Computed values

PBEsol gives Rb substituting for Ba in Ba2PdO2F2 (I4/mmm) (1 in 10) a density of states within about 0.4 eV of the Fermi level of 0.459 states/eV per atom.

HLE17 gives the (0001) facet of trigonal cobalt silicide (Co2Si3) (#164) (13.9 Å thick) a density of states within about 0.2 eV of the Fermi level of 0.319 states/eV per atom, a spin polarisation near the Fermi level of 33.64 % and a largest spin moment on one atom of 0.591 μB.

r²SCAN+SOC predicts that Pd substituting for Ir in Y4RuIr (C2/c) (1 in 4) has a substitution energy of 0.36 eV.

r²SCAN+SOC predicts that Cd incorporated on the W sublattice in MoPt2-type WPt2 (1 out of 9) has a density of states within about 0.4 eV of the Fermi level of 0.525 states/eV per atom.

r²SCAN+SOC predicts that Ga incorporated on the Si sublattice in hexagonal pentaniobium trisilicide (#193) (1 out of 12) (remark: doubtful: the cells may differ in a second way, such as a distortion that only some of them made, so their differences needn't come from the stated change) has a density of states within about 0.4 eV of the Fermi level of 0.576 states/eV per atom.

r2SCAN predicts that a (010) slab of gallium aluminum nitride (GaAl2N3) (t_film ≈ 14 Å, surface ∥ parent {110}_cubic, outermost Al → In) has an electron affinity of 3.63 eV.

r2SCAN gives the (10-10) facet of hexagonal La-Ag-In compound LaAg3In2 (#194) (4.1 Å thick) a surface energy of 0.86 J/m2.

WC predicts that the (10-10) facet of trigonal Ti-Co-Ga compound Ti2Co3Ga (#164) (10.6 Å thick) has a calculated band gap of 0.00 eV.

r²SCAN+SOC gives Al incorporated on the Zn sublattice in trigonal barium gold zinc phosphide (Ba3Au2Zn2P4) (#164) (1 out of 8) (remark: doubtful: it includes the strain energy of another functional's geometry) a substitution energy of -0.01 eV.

r²SCAN+D3(BJ) gives a neutral Se vacancy defect (site 3 of 8) in monoclinic In6 S1 Se8 (#8) (45-site supercell) (remark: doubtful: the cells may differ in a second way, such as a distortion that only some of them made, so their differences needn't come from the stated change) a mean outward shift of the defect site's first shell of neighbours of -0.240 Å.

r2SCAN gives K incorporated on the Cs sublattice in monoclinic cesium rubidium copper phosphide (CsRb3Cu2P2) (#6) (1 out of 4) a substitution energy of -0.03 eV.

r2SCAN predicts that Na incorporated on the Ca sublattice in cubic Ba-Ca-Zn-In compound BaCaZnIn (#216) (1 out of 8) (remark: doubtful) has a substitution energy of 0.85 eV.

OFR2 predicts that a neutral Ag-on-Ni antisite in Ni3AgIn2 (P-6m2) (36-atom cell, from the pure elements) (remark: doubtful: it includes the strain energy of another functional's geometry) has a defect formation energy of 0.38 eV.

LDA predicts that the (001) facet of tetragonal Pt-Ni-Cu compound Pt4NiCu4 (#139) (3.7 Å thick) has a work function of 5.27 eV.

SevenNet-0 (machine-learned potential) predicts that orthorhombic Hf1 Sb1 Te1 (#71) (remark: doubtful: it relaxed to a cell whose proportions differ from the given one's by over 8%) has a shear modulus (Hill average) of 21.82 GPa, a Young's modulus (Hill average) of 59.21 GPa, a Poisson's ratio (Hill average) of 0.357, a longitudinal speed of sound in a polycrystal of 3.267 km/s, a transverse speed of sound in a polycrystal of 1.542 km/s and an elastic Debye temperature of 174.8 K.

r2SCAN gives monoclinic La-Y-Co-In compound La3YCo2In2 (#8) a volume of 26.5 Å³/atom.

r2SCAN predicts that MgGa2SnAs4 (I-42m) has an elastic constant C33 of 96.42 GPa, an elastic constant C44 of 43.12 GPa, a Poisson's ratio (Hill average) of 0.272, a longitudinal speed of sound in a polycrystal of 4.713 km/s, a transverse speed of sound in a polycrystal of 2.639 km/s and an elastic Debye temperature of 298.6 K.

HSE06 gives a neutral vanadium vacancy defect in tetragonal hafnium vanadium tungsten oxide (HfV2WO10) (#75) (28-site supercell) a calculated widest gap near the Fermi level of 2.480 eV, a calculated gap between filled and empty levels of 0.066 eV, a net spin moment of the cell of 1 μB and a largest spin moment on one atom of 0.205 μB.

HSE06 predicts that La incorporated on the Sr sublattice (site 2 of 2) in monoclinic Sr-Zn-Al compound Sr2ZnAl3 (#8) (1 out of 8) has a density of states within about 0.4 eV of the Fermi level of 0.313 states/eV per atom.

LDA predicts that a sheet of HfTe5 (Cm) (2 layers) has a cleavage energy of 0.20 J/m2.

vdW-DF-cx predicts that rhombohedral Zr-V-Al compound Zr2V3Al (#166) has a bulk modulus of 141 GPa.

PBEsol gives the (100) facet of orthorhombic Ti-Cu compound TiCu2 (#63) (15.7 Å thick) a work function of 4.94 eV.

PBEsol gives the (110) surface of V3Ru (Fm-3m) (8.4 Å film) a surface energy of 3.10 J/m2.

PET-OMat-S (machine-learned potential) gives a neutral Hf interstitial in Ba2HfZrO6 (Fm-3m) (40-atom cell, from the pure elements) a defect formation energy of 7.63 eV.